When a slab model of the tetragonal HfO2 (101) surface (P42/nmc, free-standing, 8 cation layers) (indices referred to a 3.6 × 3.6 × 5.2 Å cell, in-plane lattice parameters optimized, as-cut areas used, clean surfaces) is calculated with r2SCAN+rVV10 (remark: not checked against measurements; the film left that phase as it relaxed, and what it became depends on the search), the slab energy in excess of the bulk crystal divided by the total area of both surfaces is 1.045 J/m2, the energy above the bulk monoclinic (P21/c) polymorph is 309.9 meV per cation and the absolute difference in E_vac between the top and bottom surfaces is 0.00 eV.
When a freestanding (001)-oriented Hf0.5Zr0.5O2 thin film 6 cation layers thick, cut from the ferroelectric orthorhombic Pca2_1 phase (polar axis c, Hf and Zr in alternate planes, at +3% biaxial strain, with 1 × (OH⁻ added on the positive face and H⁺ added on the negative face) per 28 Å² cell) is calculated with PBEsol on r2SCAN+rVV10 geometries (remark: not checked against measurements; includes the effect of the field from its faces' net charge), the excess energy per surface area (mean of both faces, relative to the equally strained crystal and free H2O at 0 K) is 1.149 J/m² and the energy relative to the bulk monoclinic (P21/c) phase without strain and free H2O at 0 K is 474.2 meV per cation.
When a freestanding (011)-oriented ZrO2 thin film 8 cation layers thick, cut from the ferroelectric orthorhombic Pca2_1 phase (polarization axis c, -1.5% applied biaxial strain, adsorbate-free, faces identified by their as-cleaved polarity) is calculated with r2SCAN on r2SCAN+rVV10 geometries (remark: not checked against measurements; the film left that phase as it relaxed, and what it became depends on the search), the (E_slab − N·E_bulk)/(2A), with E_bulk at the same strain as the slab is 1.257 J/m2, the E_rel (ref. bulk m-phase, P21/c, at zero strain) is 433.0 meV per cation and the vacuum-level shift on going from the negatively to the positively polarised face is 0.00 eV.
We ran LDA on r2SCAN+rVV10 geometries on the 4-cation-layer α-Al2O3(10-10) slab (corundum, R-3c) in vacuum (hkl relative to a 4.8 Å × 4.8 Å × 13.0 Å cell, unpassivated) (remark: not checked against measurements; the film left that phase as it relaxed, and what it became depends on the search) and found that its slab energy in excess of the bulk crystal divided by the total area of both surfaces is 2.013 J/m2, its energy relative to the bulk α (corundum, R-3c) phase is 967.1 meV per cation and its absolute difference in E_vac between the top and bottom surfaces is 0.00 eV.